Compound & Symmetry & System & Theory & Result & measured \\
\hline
KO$_{5}$Tl$_{3}$U & P2$_{1}$/m & - & r2SCAN meta-GGA & density ρ 8.21 g/cm^3; formation energy with respect to competing phases 29 meV per atom; cohesive energy 4.66 eV atom⁻¹ & - \\
BiCuOSe & P4/nmm & - & r2SCAN meta-GGA & density ρ 8.81 g/cm^3; formation energy with respect to competing phases -8 meV per atom; cohesive energy 3.61 eV atom⁻¹ & density 8.9 g/cm³ (ZrCuSiAs type, 298 K, theoretical density from lattice parameters) \\
B$_{2}$NbS$_{2}$Ti & P3m1 & - & r2SCAN meta-GGA & density ρ 4.50 g/cm^3; cohesive energy 5.99 eV atom⁻¹; electronic density of states at the Fermi level N(E$_{F}$) 0.298 per eV per atom & - \\
LiPt2 & P63/mmc & - & GGA-PBE & density ρ 15.00 g/cm^3; formation energy with respect to competing phases 110 meV per atom; cohesive energy 4.60 eV atom⁻¹; electronic density of states at the Fermi level N(E$_{F}$) 0.63 per eV per atom & - \\
matlockite-type lead bromofluoride & - & - & r2SCAN meta-GGA & density ρ 7.52 g/cm^3; formation energy with respect to competing phases -40 meV per atom & - \\
GaInS$_{3}$ & Cc & - & r2SCAN meta-GGA & density ρ 3.93 g/cm^3; formation energy with respect to competing phases 5 meV per atom; cohesive energy 3.61 eV atom⁻¹ & - \\
Sr$_{2}$As$_{2}$O$_{7}$ (strontium diarsenate) & C2/m & - & r2SCAN meta-GGA & density ρ 4.06 g/cm^3; formation energy with respect to competing phases 38 meV per atom; cohesive energy 4.90 eV atom⁻¹ & - \\
L12 GaPt$_{3}$ & - & - & r2SCAN meta-GGA & density ρ 18.23 g/cm^3; formation energy with respect to competing phases 21 meV per atom; cohesive energy 5.43 eV atom⁻¹; electronic density of states at the Fermi level N(E$_{F}$) 0.68 per eV per atom & - \\
Br$_{3}$ClK$_{2}$Sr & P-4 & - & r2SCAN meta-GGA & density ρ 3.31 g/cm^3; cohesive energy 3.50 eV atom⁻¹ & - \\
W4MoC5 & Amm2 & - & r2SCAN meta-GGA & density ρ 14.24 g/cm^3; formation energy with respect to competing phases 1 meV per atom; cohesive energy 7.73 eV atom⁻¹; electronic density of states at the Fermi level N(E$_{F}$) 0.15 per eV per atom & - \\
CeP & Fm-3m & no spin & r2SCAN+rVV10 & density ρ 5.92 g/cm^3; cohesive energy 5.60 eV atom⁻¹; electronic density of states at the Fermi level N(E$_{F}$) 2.29 per eV per atom & CeP (Fm-3m): density 5.56 g/cm³ (X-ray) \\
Cl$_{6}$Cs$_{2}$LiTb & Fm-3m & - & r2SCAN+rVV10 & density ρ 3.80 g/cm^3; formation energy with respect to competing phases -27 meV per atom & - \\
BaBe$_{2}$N$_{2}$ & I4/mcm & - & r2SCAN meta-GGA & density ρ 4.53 g/cm^3; formation energy with respect to competing phases -109 meV per atom; cohesive energy 4.99 eV atom⁻¹ & - \\
NbRh & Pmma & - & GGA-PBE & density ρ 10.23 g/cm^3; formation energy with respect to competing phases 5 meV per atom; cohesive energy 6.78 eV atom⁻¹; electronic density of states at the Fermi level N(E$_{F}$) 0.91 per eV per atom & - \\
RbInCl2F2 & P4/mmm & - & r2SCAN+rVV10 & density ρ 3.58 g/cm^3; formation energy with respect to competing phases 19 meV per atom; cohesive energy 3.70 eV atom⁻¹ & - \\
CHf$_{2}$Tl$_{3}$ & P-3m1 & - & r2SCAN+rVV10 & density ρ 12.99 g/cm^3; cohesive energy 5.08 eV atom⁻¹; electronic density of states at the Fermi level N(E$_{F}$) 0.287 per eV per atom & - \\